Calculated properties

At the PBEsol level, cubic zinc-blende GaN with 2.08% of the cations substituted by B (cell and ions relaxed to zero stress, single Ga47BN48 SQS cell) (remark: not checked against measurements) shows an energy relative to the wurtzite phase of 10.1 meV per formula unit.
According to r2SCAN, N on a lattice site paired with Si on a lattice site in diamond-cubic Ge in Fd-3m (at the measured lattice, charge +1, C3v symmetry, local vibrational mode: the 2nd highest of 4, shared by the defect's N and Si, 2-fold degenerate) has a share of the mode's kinetic energy (on the defect's Si) of 0.48 and a share of the mode's kinetic energy (on the defect's N) of 0.43.
According to B2GP-PLYP-D3(BJ)//ωB97X-D3(BJ), gaseous SiH(NsBu2) (name: (di-sec-butylamido)hydridosilicon) (remark: not checked against measurements) has a vertical ionization energy of 7.97 eV and an adiabatic ionization energy of 7.53 eV.
At the r2SCAN+rVV10//PBE0-D3(BJ) level, the gas-phase reaction Co(EtCp)2 → Co + [CH3][CH2][C]1[CH][CH][CH][CH]1[CH]1[CH][CH][CH][C]1[CH2][CH3] (remark: the same calculation in ωB97M-V missed its lab check on main-group barriers; the saddle lies below the separated products; a ground state's spin is unsure; a bond opens before this saddle, over an unknown barrier; the products need a change of spin) shows an activation enthalpy at 298 K (one step) of 267.5 kJ/mol.
According to transition-state theory on r2SCAN+rVV10, the reaction O-H* + HfCl4 → O-HfCl3* + HCl at a full inhibitor layer of aniline (bound by aniline + OH* → C6H6N* + H2O; 2.3 per nm²) on hydroxylated m-ZrO2(-111) surface (4.5 bridging OH/nm²) (surface cell area 1.33 nm², p = 10 Pa) (remark: not checked against measurements; an unconfirmed saddle; with estimated vibrations) has a log10 of the reaction probability per collision (250 °C) of 0.0.
According to LDA, antipolar orthorhombic (Pbca) HfO2 with Ce on 6.25% of the cation sites (clamped to the polar phase's (111) plane at -2% biaxial strain, in its own lowest orientation, one quasi-random Hf30Ce2O64 cell) (remark: not checked against measurements) has a shortest edge of the pseudocubic cell of 4.953 Å, a middle edge of the pseudocubic cell of 4.991 Å and a longest edge of the pseudocubic cell of 5.153 Å.
At the r2SCAN + T-matrix and Boltzmann transport level, Fe on Ga's site in wurtzite GaN in P63mc (neutral, 5 unpaired electrons, 1e20 defects/cm³) (remark: this method missed its lab check; leaves out scattering by the defect's spin or reorientation) shows a mean phonon-defect scattering rate from the mass change alone (1 THz) of 0.0018 ns⁻¹, a mean phonon-defect scattering rate from the mass change alone (1.5 THz) of 0.0092 ns⁻¹, a mean phonon-defect scattering rate from the mass change alone (2 THz) of 0.030 ns⁻¹, a mean phonon-defect scattering rate from the mass change alone (3 THz) of 0.18 ns⁻¹, a mean phonon-defect scattering rate from the mass change alone (4 THz) of 0.87 ns⁻¹ and a mean phonon-defect scattering rate from the mass change alone (6 THz) of 6.2 ns⁻¹.
At the r2SCAN level, an In atom (bonded to 4 O and 1 H; to 6 O without the defect; 2.21 Å from the defect) at an O vacancy holding two H (charge +2; as one H on metal and a hydroxyl; the missing O was bonded to 2 In and 2 Zn; nearest metals Zn at 1.9 Å, Zn at 2.0 Å, In at 2.3 Å, In at 2.7 Å and Ga at 3.5 Å) in low-density a-InGaZnO4 (ρ = 5.24 g/cm³) (remark: such values missed their lab check, which had only other elements; a learned potential made the glass) shows a quadrupole coupling C_Q of ¹¹⁵In of 167 MHz and a field-gradient asymmetry η of 0.75.
At the PBE0-D3(BJ) level, gaseous SnMe3(tBu) shows a dipole moment of 0.05 D, a HOMO energy of -6.70 eV, a calculated HOMO-LUMO gap of 6.34 eV, a zero-point energy of 599.3 kJ/mol, a standard entropy at 298 K of 487 J/(mol K) and a harmonic wavenumber of the strongest infrared band of 3002 cm-1.
According to PBEsol on HSE06 geometries, As on Si's site next to Pt on Si's site in diamond cubic Si in Fd-3m (charge -1, spin 1, about C3v symmetry, nucleus: Pt with 3 Si at 2.31 Å and 1 As at 2.42 Å, part of the defect and with the most spin) (remark: the ground state is unsure; sensitive to the k-mesh) has a net spin on the atom (in its Voronoi cell) of 0.253 electrons.
At the r2SCAN+rVV10 level, Ca-substituted rutile TiO2 (16-f.u. supercell, 1 Ca_Ti, 1 oxygen vacancy) (lowest arrangement found, stress-free, space group Fmm2, the ideal rutile cell's axes a ≤ b) (remark: this method missed its lab check; the rutile cell can't hold a distortion that may lower it; undoped rutile TiO2 comes out much too soft) shows a soft-mode frequency along a of 87 cm-1, a soft-mode frequency along b of 87 cm-1, a soft-mode frequency along c of 58 cm-1, a soft-mode share of the ionic permittivity along a of 0.24, a soft-mode share of the ionic permittivity along b of 0.24 and a soft-mode share of the ionic permittivity along c of 0.59.
According to B2GP-PLYP-D3(BJ)//ωB97X-D3(BJ), gaseous ClCO (name: chloroformyl radical) has an adiabatic ionization energy of 8.30 eV.
According to PBEsol, O-deficient, Ca-doped monoclinic HfO2 (P21/c), 3.12% of cation sites holding Ca and 1.56% of O sites empty for charge neutrality (-2% biaxial strain relative to the polar phase's (111) plane, lowest-energy orientation for this phase, one Hf31CaO63 SQS cell) (remark: not checked against measurements; the monoclinic phase is strongly distorted) has a mean static permittivity (at fixed strain) of 20.9, a static permittivity normal to the film (at fixed strain, with its long axis at about 55° to the film's normal, its twofold axis at about 55° to the film's normal and the normal within its acute angle) of 20.3, a mean optical permittivity of 4.88, a lowest principal static permittivity (at fixed strain) of 15.6, a middle principal static permittivity (at fixed strain) of 20.4 and a highest principal static permittivity (at fixed strain) of 26.6.
According to r2SCAN+rVV10//rev-vdW-DF2, a layer of adsorbed acetylacetonate ligands on the Co/Si-terminated CoSi2(110) surface (1.62 nm² cell, acac: acetylacetonate) (remark: not checked against measurements; lies above a mixture of thinner and denser layers in rev-vdW-DF2) has a mean formation energy per adsorbate (4.3 per nm², against CH4(g), H2O(g) and H2(g)) of 5.38 eV.
At the HSE06-D3(BJ)//r2SCAN+rVV10 level, the reaction Zn* + 2 F* + 2 HNMe2(g) → Zn vacancy + Zn(NMe2)2(g) + 2 HF(g) at a top Zn atom (originally bonded to 5 F) on (110) ZnF2 (simulation cell with a 1.65 nm² cross-section parallel to the surface) (remark: r2SCAN+rVV10 missed its lab check on which materials etch) shows an overall reaction energy per atom removed of 4.77 eV.
At the HSE06 level, interstitial Mo in monoclinic HfO2 in P21/c (charge +3, spin 1/2, about C1 symmetry, nucleus: O with 1 Mo at 2.04 Å and 3 Hf at 2.17 to 2.18 Å, 2.04 Å from the atom with the most spin) shows a principal ¹⁷O hyperfine value (smallest in size) of 4.32 MHz, a principal ¹⁷O hyperfine value (middle in size) of 8.71 MHz, a principal ¹⁷O hyperfine value (largest in size) of -17.4 MHz and a core-polarization part of the isotropic ¹⁷O hyperfine coupling of 4.09 MHz.
According to PBEsol, the band of the O-H stretch of hydrogen-bonded OH bonded to Si (the highest in wavenumber of 3 such; one mode per cell) at the reacting site before the step O-H* + O-Hf(C5H5)(NMe2)2* → (O)2Hf(C5H5)(NMe2)* + HNMe2 (earlier: HfCp(NMe2)3 binds at O-H and loses NMe2 as HNMe2) on a-SiO2 terminated by OH at an areal density of 4.1 nm⁻² (cell covering 1.5 square nanometres) (remark: one small patch, and a learned potential made the glass) has a mean length of the stretching bonds of 0.995 Å.
According to PBE0-D3(BJ)/SMD//B3LYP-D4, aqueous-phase silicon–oxygen bond scission by OH⁻ in silicon oxynitride modeled as the Si(NHSiH3)(OSiH3)(OH)-OSiH3 cluster (plus 3 explicit H2O, etchant conc. 1 M, proceeding associatively) (remark: this method missed its lab check) has a Gibbs energy of the reactant complex relative to the separated reactants (25 °C) of -9.9 kJ/mol, a Gibbs energy of the first transition state relative to the separated reactants (Si-O forms and H transfer, 25 °C) of 42.7 kJ/mol, a Gibbs energy of the intermediate relative to the separated reactants (adduct, 25 °C) of 5.3 kJ/mol, a Gibbs energy of the second transition state relative to the separated reactants (Si-O breaks, 25 °C) of 31.7 kJ/mol and a Gibbs energy of the product complex relative to the separated reactants (25 °C) of -13.3 kJ/mol.
According to ωB97M-V//PBE0-D3(BJ), the gas-phase reaction Li(tfac) → Li + tfac (tfac: trifluoroacetylacetonato) (remark: not checked against measurements) has a bond dissociation enthalpy at 298 K of 505.2 kJ/mol, a Gibbs energy of reaction at 298 K and 1 bar of 465 kJ/mol, a Gibbs energy of reaction at 500 K and 1 bar of 437 kJ/mol and a Gibbs energy of reaction at 700 K and 1 bar of 409 kJ/mol.
According to r2SCAN, an In atom (bonded to 6 O; 3.66 Å from the defect) (the higher in coupling of 2 such) at an O vacancy holding two H (charge 0; as two H on metals; the missing O was bonded to 4 In; nearest metals In at 2.1 Å, In at 2.2 Å, In at 2.3 Å, In at 2.3 Å and In at 3.4 Å) in amorphous mixed oxide of indium, gallium and zinc in the atomic proportions 10:1:1 (remark: such values missed their lab check, which had only other elements; a learned potential made the glass) has a quadrupole coupling C_Q of ¹¹⁵In of 198 MHz and a field-gradient asymmetry η of 0.72.
According to LAK on r2SCAN geometries, an O atom (bonded to 1 In, 1 Ga and 2 Zn; 2.81 Å from the defect) at interstitial H (charge -1; as H on metal; nearest metals In at 1.8 Å, Ga at 2.6 Å, Zn at 2.7 Å, Zn at 2.7 Å and In at 2.7 Å) in amorphous mixed oxide of indium, gallium and zinc in the atomic proportions 2:1:1 (remark: such values missed their lab check; a learned potential made the glass; usually not the lowest form at this charge; includes a lasting rearrangement of the glass) has a quadrupole coupling C_Q of ¹⁷O of 1.90 MHz.
At the PBEsol level, the band of the rock of OH2 bonded to Al (3 modes per cell) on AlN(0001), with OH on three in four of the top Al atoms and H2O on the rest (1.0 nm² cell) (remark: not checked against measurements; the slab has an unscreened polarization field) shows an infrared intensity (per cell, field normal to the surface) of 27 km/mol.
According to rev-vdW-DF2, the reaction CNH2* → NH2* + C* on Ni/Si-terminated NiSi(010) (axes b < a < c) (remark: not checked against measurements) has a reaction energy (each species adsorbed separately) of -0.33 eV.
According to PBE0-D3(BJ)//ωB97X-D3(BJ), gaseous SiCpF (name: (cyclopentadienyl)fluorosilicon) (remark: not checked against measurements) has a vertical ionization energy of 8.96 eV and an adiabatic ionization energy of 8.09 eV.
At the LAK + Boltzmann transport with a constant relaxation time level, Zr3O in P6_322 (at the r2SCAN equilibrium geometry) (remark: the same calculation in r2SCAN missed its lab check on Hall coefficients for a constant mean free path; a component's sign depends on the scattering that is assumed; so anisotropic that a polycrystal's value can lie far from the mean) shows an ordinary weak-field Hall coefficient at 295 K (negative if electron-like) (field along a) of -1.05 ×10⁻¹⁰ m³/C, an ordinary weak-field Hall coefficient at 295 K (negative if electron-like) (field along c) of 8.66 ×10⁻¹⁰ m³/C and an ordinary weak-field Hall coefficient at 295 K (negative if electron-like) (averaged over directions) of 2.19 ×10⁻¹⁰ m³/C.
At the r2SCAN+rVV10//rev-vdW-DF2 level, the dissociation of adsorbed SiHCl into adsorbed SiH and Cl on Co(0001) (remark: not checked against measurements) shows a reaction energy (each species adsorbed separately) of -0.58 eV.
At the LAK on r2SCAN geometries level, an O atom (neighbours Zn at 2.00 Å (which has 5 O), Zn at 2.00 Å (4 O), Zn at 2.07 Å (4 O), In at 2.12 Å (3 O); 4.07 Å from the defect) at an O vacancy holding one H (charge 0; as H on metal; the missing O was bonded to 2 In and 2 Zn; nearest metals Zn at 1.9 Å, Zn at 2.1 Å, In at 2.1 Å, In at 2.3 Å and In at 3.7 Å) in amorphous mixed oxide of indium, gallium and zinc in the atomic proportions 5:1:6 (remark: not checked against measurements; a learned potential made the glass; this form is never the stable one in HSE06) shows an isotropic ¹⁷O hyperfine coupling of -22.1 MHz, a principal ¹⁷O hyperfine value (smallest in size) of -9.1 MHz, a principal ¹⁷O hyperfine value (middle in size) of -9.3 MHz and a principal ¹⁷O hyperfine value (largest in size) of -47.7 MHz.
At the HSE06 on r2SCAN geometries level, an O atom (bonded to 2 In and 1 Ga; 3.14 Å from the defect) at an O vacancy (charge +2; the missing O was bonded to 1 In and 2 Ga; nearest metals In at 1.9 Å, Ga at 2.0 Å, Ga at 2.1 Å, In at 3.3 Å and In at 3.4 Å) in amorphous In-Ga-O with In:Ga = 1:2 (remark: such values missed their lab check; a learned potential made the glass; includes a lasting rearrangement of the glass) shows a quadrupole coupling C_Q of ¹⁷O of 2.84 MHz.
According to r2SCAN, a free-standing (111) slab, 2.38 nm thick, of Au in Fm-3m (10-layer slab at 300 K, current in the [10-1] direction, from site projections within atomic spheres) has a share of the ballistic conductance (layer 1 from the top) of 10.6 %, a share of the ballistic conductance (layer 2 from the top) of 9.7 %, a share of the ballistic conductance (layer 3 from the top) of 9.9 %, a share of the ballistic conductance (layer 4 from the top) of 9.8 % and a share of the ballistic conductance (layer 5 from the top) of 9.9 %.
At the LAK + Landauer transport level, the Σ51 (772)[1-10] symmetric tilt grain boundary in bcc Ta (remark: the same calculation in r2SCAN missed its lab check; may depend on the cell's size) shows a specific resistance of 0.880 fΩ m², a mean electron reflection probability of 58.9 % and a Landauer conductance per area of 0.6695 ×10¹⁵ S/m².
At the transition-state theory on PBE0-D3(BJ) level, the gas-phase reaction VCp2 + H2O → VCp(OH) + CpH (remark: not checked against measurements; the saddle lies below the separated products; the barrier from the reactants' complex may be much higher) shows a log10 of the rate per molecule in s⁻¹ under 100 Pa of the co-reactant (200 °C) of -7.6, a log10 of the rate per molecule in s⁻¹ under 100 Pa of the co-reactant (300 °C) of -5.6 and a log10 of the rate per molecule in s⁻¹ under 100 Pa of the co-reactant (400 °C) of -4.2.
According to r2SCAN, vacancy-mediated Ti diffusion in TaSi2 in P6_222 (on the Ta sublattice, in a pair with one Ta vacancy) has a Bader charge of Ti (in the lowest state) of 1.28 e, a magnetic moment of Ti (in the lowest state) of 0.0 μB, a relaxation volume (in the lowest state) of -5.4 Å³, a shortest Ti-Si distance (in the lowest state) of 2.57 Å and a shortest Ti-Ta distance (in the lowest state) of 3.22 Å.